| Crystal | Space group | Method | Remark | Result |
|---|---|---|---|---|
| YMg$_{4}$Rh$_{5}$ | P4/mmm | r²SCAN | - | mean atomic volume 16 Å^3/atom |
| C$_{6}$H$_{8}$Be$_{2}$F$_{6}$N$_{4}$ | C2/c | r2SCAN + spin-orbit coupling | - | hole-band spin splitting 0.00 meV; α (VB spin splitting) 0.00 eV Å; SOC-induced conduction-band spin splitting 0.00 meV; conduction band spin splitting parameter α$_{c}$ 0.00 eV Å |
| Mg2Zr3PdPt2Al | Amm2 | r²SCAN | metallic, and in good metals electrons carry most of the heat | B/G 2.76; longitudinal sound velocity v$_{L}$ 4.77 km s⁻¹; shear sound velocity 2.36 km s⁻¹; mean sound velocity v$_{m}$ 2.65 km s⁻¹; Θ$_{D}$ 298 K; amorphous limit of the lattice thermal conductivity 0.75 W m-1 K-1 |
| K$_{3}$Pm$_{3}$ThSe$_{8}$ | R-3m | HSE06 | 4f levels left out | calculated band-gap energy 2.7 eV |
| La$_{8}$AuIn$_{2}$ | C2/m | r²SCAN | - | width of the energy range where the principal components of Re ε differ in sign 0.00 eV; average interband dielectric loss factor ε″ over the 800–2500 nm band 48 |
| KBaY(BO$_{3}$)$_{2}$ | R3m | r2SCAN shifted to the HSE06 gap | - | n$_{⊥c}$ (λ = 589 nm) 1.76; refractive index n$_{c}$ at 589 nm 1.70 |
| CrFeIr | P-6m2 | r²SCAN | - | 3d orbital population per Cr atom (occupied states) 5.0; occupied Cr 3d band centre relative to E$_{F}$ -2.83 eV; 3d orbital population per Fe atom (occupied states) 6.6; occupied Fe 3d band centre relative to E$_{F}$ -3.67 eV; 5d orbital population per Ir atom (occupied states) 8.0; occupied Ir 5d band centre relative to E$_{F}$ -3.78 eV |
| Pd$_{6}$As | P4/mmm | r²SCAN | metallic, and in good metals electrons carry most of the heat | B/G 3.32; longitudinal sound velocity v$_{L}$ 4.67 km s⁻¹; shear sound velocity 2.17 km s⁻¹; mean sound velocity v$_{m}$ 2.44 km s⁻¹; Θ$_{D}$ 290 K; amorphous limit of the lattice thermal conductivity 0.80 W m-1 K-1 |
| TaMoRh$_{6}$ | P4/mmm | r²SCAN | - | real part of the relative permittivity at 633 nm 4.4; imaginary part of the relative permittivity at 633 nm 49 |
| Ba$_{2}$Ni(BO$_{3}$)$_{2}$ | R-3m | r2SCAN+U | - | VB1–VB2 splitting in the spin channel of the VBM 0.01 eV |
| Ca3Zr2O7 | Cmcm | r²SCAN | - | DOS effective mass m$_{d}$* of the conduction band 1.0 m₀; N$_{c}$ at 300 K 2.7e+19 per cm³; energy separation to the next conduction band 0.14 eV; m$_{h}$* 2.9 m₀; hole DOS effective mass 3.3 m₀; N$_{v}$ at 300 K 1.5e+20 per cm³ |
| Sr3CaMg8 | R3m | r²SCAN | - | ⟨V$_{Bader}$⟩(Sr) 24.4 Å3; ⟨V$_{Bader}$⟩(Ca) 19.1 Å3; ⟨V$_{Bader}$⟩(Mg) 34.5 Å3 |
| V$_{2}$CrRh$_{9}$ | P4/mmm | r²SCAN | - | magnitude of the Cr quadrupole coupling constant 2.71 MHz; position of the highest-frequency peak in the chromium NQR spectrum 1.36 MHz |
| ScPt$_{2}$ | I4$_{1}$/amd | r²SCAN | - | unscreened Drude ħω_p 3.92 eV; lowest principal unscreened plasma frequency 2.64 eV; energy of the lowest-lying plasmon 12.16 eV; solar absorptance α$_{s}$ (opaque) 46 %; visible light transmittance of a 10 nm film 18 %; width of the energy range where the principal components of Re ε differ in sign 0.00 eV |
| C$_{14}$H$_{6}$Br$_{2}$O$_{2}$ | P-1 | HSE06 | - | calculated band-gap energy 2.1 eV |
| SnH6C2OSF2 | P-1 | r2SCAN+rVV10 | - | 2p orbital population per F atom (occupied states) 5.6; barycentre of the filled part of the F 2p band referenced to the valence band edge E$_{v}$ -3.80 eV |